- Fm-3m HfO2(110) on Im-3m Mo(110): r²SCAN+rVV10 (remark: this method missed its lab check) film electronic permittivity (out-of-plane) 4.93